Computed values

- Ir4Pt5 in I4/mmm, (1 0 0) slab, 8.2 Å thick layer: r2SCAN meta-GGA work function 5.20 eV
- Y3IrAu2In3 in P-62m, (10-10) slab, 6.6 Å thick layer: r2SCAN meta-GGA work function 3.24 eV
- Pd8SnAs2 in P-1, (1 0 0) slab, 8.9 Å thick layer: rev-vdW-DF2 work function 4.99 eV
- TaMo3 in P4/nmm, (1 0 1) slab, 9.2 Å thick layer: HSE06 hybrid DFT work function 3.78 eV
- Ba4Sr2Ca3 in C2/m, (0 1 0) slab, 7.0 Å thick layer: HSE06 hybrid DFT work function 2.51 eV
- Sc2InN, (10-10) slab, thickness: approx. 14 Å, indexing: ordered cell, substitution: Ga for outermost In: HISS work function 3.34 eV
- La2Rh3Zn in P6_3/mmc, (10-10) slab, 9.6 Å thick layer: r2SCAN meta-GGA work function 2.80 eV
- Au4Cu4Sn in I4/m, (0 0 1) slab, 6.5 Å thick layer: r2SCAN meta-GGA work function 4.68 eV
- Fe2CoNi2 in R-3m, (10-11) slab, 8.6 Å thick layer: r2SCAN meta-GGA work function 4.57 eV
- Sc2Cu2Sn in P4/mbm, (1 0 1) slab, 9.3 Å thick layer: r2SCAN meta-GGA work function 3.40 eV
- Ir7Rh2 in P-31m, (11-20) slab, 9.4 Å thick layer: HSE06 hybrid DFT work function 5.24 eV
- Rh5Zn in P4/mmm, (1 0 1) slab, 5.2 Å thick layer: EV93 work function 4.10 eV
- RhPd4Ni4 in I4/mmm, (1 1 0) slab, 16.8 Å thick layer: r2SCAN meta-GGA work function 4.84 eV
- MnAu6Ag2 in C2/m, (001) surface, 16.4 Å film: DFT (PBEsol) work function 4.36 eV
- ScNiAl in P-62m, (10-10) slab, 17.7 Å thick layer: DFT (PBEsol) work function 3.61 eV
- Sc2SbTe in P4/mmm, (110) surface, 11.6 Å film: r2SCAN meta-GGA work function 3.57 eV
- V3Mo in Cmcm, (0 1 0) slab, 16.8 Å thick layer: DFT (PBEsol) work function 4.76 eV
- BaMn2Ge2 in I4/mmm, (1 0 0) slab, 8.1 Å thick layer: SOGGA work function 3.39 eV
- Sc5Co in C2/m, (1 0 0) slab, 5.1 Å thick layer: DFT (PBEsol) work function 3.47 eV
- RuPt in P4/mmm, (1 1 0) slab, 9.5 Å thick layer: vdW-DF-cx work function 5.45 eV
- SrIn2Bi in Pmmn, (0 0 1) slab, 15.2 Å thick layer: MS0 work function 3.32 eV
- La6CuSe5 in C2/m, (0 1 0) slab, 6.4 Å thick layer: HSE06 hybrid DFT work function 2.71 eV
- Ta2S in P4/nmm, free-standing 2D crystal, layer count 1: rVV10 work function 3.96 eV
- ZrRuIn, (010) slab, thickness ≈ 12 Å, indexed as {001} in the underlying tetragonal cell, Zn substituted for the outermost In: HSE12s work function 2.90 eV
- Ag2In in Pnma, (010) surface, 8.4 Å film: r2SCAN meta-GGA work function 4.19 eV
- SrMgAu2Ge2 in P-3m1, (11-20) slab, 6.6 Å thick layer: DFT-LDA work function 3.80 eV
- LaPdGe2Si in I4mm, (1 0 0) slab, 4.4 Å thick layer: HSE12s work function 4.29 eV
- Co4Pt4Ni in I4/mmm, (1 1 0) slab, 11.2 Å thick layer: DFT (PBEsol) work function 5.22 eV
- Hf4MoPd in P4/mmm, (1 1 0) slab, 7.0 Å thick layer: r2SCAN meta-GGA work function 4.23 eV
- Sc2MnRh3 in Cmmm, (0 1 0) slab, 13.1 Å thick layer: HSE06 hybrid DFT work function 3.87 eV
- Sc3As2Se in Immm, (0 0 1) slab, 11.5 Å thick layer: DFT (PBEsol) work function 4.00 eV
- Rh2Co, (0001) slab, approximately 13 Å thick, {111} in cubic notation, with ruthenium replacing the outermost rhodium: MS-PBEl work function 5.18 eV